r2SCAN+rVV10 run on clean P-terminated Si(001)-(2×1), neutral S atom on Si's site, lateral cell area of 2.36 nm² (remark: includes a rearrangement of the surface) finished: mean length of the S atom's bonds to the host (in the second atomic layer) = 2.21 Å, mean length of the S atom's bonds to the host (in the third atomic layer (between the dimer rows)) = 2.31 Å